Within rev-vdW-DF2//r2SCAN+rVV10, the reaction Zr(OCH3)2* + F* + CH3OH(g) → Zr(OCH3)3* + HF(g) at a top Zr atom (originally bonded to 6 F; already out on the surface, 6.4 Å from its lattice site) on surface-fluorinated monoclinic ZrO2(-111) (F coverage: 18.0 atoms/nm²) (rebuilt surface structure, A_cell = 1.33 nm²) (remark: not checked against measurements; includes a rearrangement of the surface; the surface has many rebuilt forms, and lower ones may exist; the surface is metastable, as it has a lower form) is found to have an energy change on ligand uptake of 0.21 eV.